{"formula": "CaGaSnH", "sg": "P3m1", "xc": "PET-OMAD-S (machine-learned potential)", "elastic stiffness coefficient c44 [GPa]": 27.36, "ν_VRH": 0.265, "aggregate compressional wave velocity VP [km/s]": 4.019, "transverse sound velocity vt of the polycrystalline aggregate [km/s]": 2.274, "θD from the mean sound velocity [K]": 279.9}
{"formula": "Ta2VNbC2", "sg": "P3m1", "xc": "MACE-MPA-0 (machine-learned potential)", "elastic stiffness coefficient c44 [GPa]": 82.87, "ν_VRH": 0.314, "aggregate compressional wave velocity VP [km/s]": 6.072, "transverse sound velocity vt of the polycrystalline aggregate [km/s]": 3.162, "θD from the mean sound velocity [K]": 445.0}
{"formula": "In2AlP2As", "sg": "P3m1", "xc": "MACE-MPA-0 (machine-learned potential)", "elastic stiffness coefficient c44 [GPa]": 23.63, "ν_VRH": 0.319, "empirically predicted hardness HV [GPa]": 4.220, "aggregate compressional wave velocity VP [km/s]": 4.961, "transverse sound velocity vt of the polycrystalline aggregate [km/s]": 2.556, "θD from the mean sound velocity [K]": 289.7}
{"formula": "Li3P", "sg": "Fm-3m", "xc": "DFT-PBEsol", "elastic stiffness coefficient c44 [GPa]": 67.31, "ν_VRH": 0.162, "aggregate compressional wave velocity VP [km/s]": 7.677, "transverse sound velocity vt of the polycrystalline aggregate [km/s]": 4.875, "θD from the mean sound velocity [K]": 682.3}
{"formula": "PtCuAl3", "sg": "P3m1", "xc": "PET-OMat-S (machine-learned potential)", "elastic stiffness coefficient c44 [GPa]": 58.23, "ν_VRH": 0.277, "aggregate compressional wave velocity VP [km/s]": 5.385, "transverse sound velocity vt of the polycrystalline aggregate [km/s]": 2.991, "θD from the mean sound velocity [K]": 395.8}
{"formula": "α-MoB2", "sg": "P6/mmm", "case": "at 20 GPa", "xc": "PET-OMAD-S (machine-learned potential)", "elastic stiffness coefficient c44 [GPa]": 213.4, "ν_VRH": 0.257, "aggregate compressional wave velocity VP [km/s]": 9.036, "transverse sound velocity vt of the polycrystalline aggregate [km/s]": 5.168, "θD from the mean sound velocity [K]": 853.0, "measured": "MoB2 (phase not stated) at ambient pressure: Debye temperature = 534 K (calorimetric, low temperature, acoustic modes only convention, low-temperature heat capacity)"}
{"formula": "NbRuPtTi", "sg": "P4mm", "xc": "PET-MAD-S 1.6 (machine-learned potential)", "elastic stiffness coefficient c44 [GPa]": 72.23, "ν_VRH": 0.363, "aggregate compressional wave velocity VP [km/s]": 4.761, "transverse sound velocity vt of the polycrystalline aggregate [km/s]": 2.208, "θD from the mean sound velocity [K]": 296.3}
{"formula": "AlB2-type NbB2", "sg": "P6/mmm", "xc": "DFT-PBEsol", "elastic stiffness coefficient c44 [GPa]": 240.8, "highest Gamma-point phonon wavenumber of the calculated cell [cm^-1]": 812.2, "ν_VRH": 0.202, "aggregate compressional wave velocity VP [km/s]": 9.303, "transverse sound velocity vt of the polycrystalline aggregate [km/s]": 5.685, "θD from the mean sound velocity [K]": 895.4, "measured": "Debye temperature = 617 K (calorimetric, low temperature, acoustic modes only convention, low-temperature heat capacity)"}
{"formula": "ZrV2C3", "sg": "I4/mmm", "xc": "PET-OMat-S (machine-learned potential)", "elastic stiffness coefficient c44 [GPa]": 135.9, "ν_VRH": 0.234, "aggregate compressional wave velocity VP [km/s]": 8.605, "transverse sound velocity vt of the polycrystalline aggregate [km/s]": 5.071, "θD from the mean sound velocity [K]": 764.2}
{"formula": "ordered Sn0.125Si0.875", "sg": "P-4m2", "xc": "PET-OMAD-S (machine-learned potential)", "elastic stiffness coefficient c44 [GPa]": 47.94, "ν_VRH": 0.284, "empirically predicted hardness HV [GPa]": 6.011, "aggregate compressional wave velocity VP [km/s]": 6.598, "transverse sound velocity vt of the polycrystalline aggregate [km/s]": 3.623, "θD from the mean sound velocity [K]": 431.9}
{"formula": "TiSi2C3", "sg": "P3m1", "xc": "PET-OMat-S (machine-learned potential)", "elastic stiffness coefficient c44 [GPa]": 39.78, "ν_VRH": 0.300, "aggregate compressional wave velocity VP [km/s]": 9.349, "transverse sound velocity vt of the polycrystalline aggregate [km/s]": 4.995, "θD from the mean sound velocity [K]": 737.2}
{"formula": "AuAg2Ga", "sg": "P-6m2", "xc": "PET-OMat-S (machine-learned potential)", "elastic stiffness coefficient c44 [GPa]": 24.90, "ν_VRH": 0.385, "aggregate compressional wave velocity VP [km/s]": 3.205, "transverse sound velocity vt of the polycrystalline aggregate [km/s]": 1.385, "θD from the mean sound velocity [K]": 178.7}